Simulation summary

Q: What does HSE06 ΔSCF on r²SCAN+rVV10 geometries give for a Si atom (in Cl5Si2; bonded to 3 Cl and Si) of the adsorbed product of the step O-H* + Si2Cl6 → O-Si(SiCl3)Cl2* + HCl (SiCl3 = trichlorosilyl) on Ge(100)-2×1 surface saturated with H–Ge–Ge–OH dimers, all oriented the same way within a row (coverage 0.78 per nm²) (remark: its lab check passed, but had no case like this; the product may have lower forms)?
A: The Si 2p3/2 core ionization energy (relative to the vacuum level of the surface with no adsorbate, calibrated using one experimental peak) is 108.01 eV.

Q: What does r²SCAN+rVV10 give for the band of the symmetric Si-O stretch of O bonded to two Si (mixed with the symmetric Si-C stretch of CH3 bonded to Si; one mode per cell) at the reacting site after the step O-H* + SiMe3(NMe2) → O-SiMe3* + HNMe2 on Si(100)-2×1 saturated with one OH and one H per dimer (OH groups aligned on one side of the row) (1.2 nm² cell) (remark: not checked against measurements; the product may have lower forms)?
A: The infrared intensity I_⊥ (per cell, field perpendicular to the surface plane) is 0.4 km/mol.

Q: What does transition-state theory on r²SCAN+rVV10 give for the reaction N-H* + B(OMe)3 → N-B(OMe)2* + MeOH (first ligand exchange) on (0001)-oriented beta-Si₃N₄ with surface concentrations of 6.0 NH₂/nm2 and 6.0 NH/nm2 (1.50 nm² cell) (remark: this method missed its lab check on barriers)?
A: The log10 of the rate constant (s⁻¹) for reaction from the adsorbed state at 100 °C is -2.2, the log10 of the rate constant (s⁻¹) for reaction from the adsorbed state at 200 °C is 0.7, the log10 of the rate constant (s⁻¹) for reaction from the adsorbed state at 300 °C is 2.6 and the log10 of the rate constant (s⁻¹) for reaction from the adsorbed state at 400 °C is 3.9.

Q: What does r²SCAN+rVV10 give for the etch reaction TiO2(s) + 4 CF3COOH(g) → Ti(CF3COO)4(g) + 2 H2O(g) of bulk solid phase of TiO₂ in I41/amd (remark: the last uptake includes an O atom's return to its site)?
A: The overall reaction energy, normalized per atom removed is 0.76 eV.